{"formula": "ordered In0.4Al0.6N", "sg": "I-4m2, tetragonal", "case": "cell parameters taken from In2Ga3N5", "xc": "PET-OMat-S+D3(BJ) (machine-learned potential)", "min. optical phonon freq. at Γ (imag. as negative) [cm-1]": 89.89}
{"formula": "silica (SiO2)", "sg": "I41/amd, tetragonal", "xc": "rigid-ion Morse (force field)", "remark": "doubtful: it relaxed to a cell whose proportions differ from the given one's by over 8%", "min. optical phonon freq. at Γ (imag. as negative) [cm-1]": 155.7}
{"formula": "ScMnAsO", "sg": "P4/nmm", "case": "-0.5% biaxial strain in the (001) plane", "xc": "CHGNet 0.3.0 (machine-learned potential)", "min. optical phonon freq. at Γ (imag. as negative) [cm-1]": -43.15}
{"formula": "Ca2ScO3Cl", "sg": "P4/nmm, tetragonal", "xc": "r²SCAN", "min. optical phonon freq. at Γ (imag. as negative) [cm-1]": -113.7, "⟨ε_∞⟩": 3.639, "isotropically averaged refractive index n(λ → ∞)": 1.907, "birefringence n_∥ − n_⊥ relative to the optic axis": -0.003}
{"formula": "RbKPdBr4 (rubidium potassium palladium bromide)", "sg": "Pmmm, orthorhombic", "case": "P = 6 GPa", "xc": "PET-MAD-S 1.6 (machine-learned potential)", "min. optical phonon freq. at Γ (imag. as negative) [cm-1]": 79.73}
{"formula": "Rb2Cu2SSe", "sg": "Amm2, orthorhombic", "xc": "GGA-PBEsol", "min. optical phonon freq. at Γ (imag. as negative) [cm-1]": 30.81, "⟨ε_∞⟩": 4.543, "isotropically averaged refractive index n(λ → ∞)": 2.131}
{"formula": "Hf2FeCu intermetallic", "sg": "Fm-3m, cubic", "xc": "r²SCAN", "min. optical phonon freq. at Γ (imag. as negative) [cm-1]": 138.9}
{"formula": "strontium zinc oxide (SrZnO2)", "sg": "Cmcm, orthorhombic", "xc": "rigid-ion Morse (force field)", "min. optical phonon freq. at Γ (imag. as negative) [cm-1]": -38.93}
{"formula": "TiIrRhIn intermetallic", "sg": "I-4m2, tetragonal", "case": "+1% (001) biaxial strain", "xc": "optB88-vdW", "min. optical phonon freq. at Γ (imag. as negative) [cm-1]": 125.3}
{"formula": "NiAlGe (nickel aluminum germanide)", "sg": "F-43m, cubic", "case": "+0.8% strain applied along the [110] axis", "xc": "HSE", "min. optical phonon freq. at Γ (imag. as negative) [cm-1]": 208.0}
{"formula": "MgRuGe2O6", "sg": "C2/m, monoclinic", "xc": "r²SCAN", "min. optical phonon freq. at Γ (imag. as negative) [cm-1]": -157.4}
{"formula": "scandium dioxide (ScO2)", "sg": "P-1, triclinic", "xc": "r²SCAN", "min. optical phonon freq. at Γ (imag. as negative) [cm-1]": 97.73}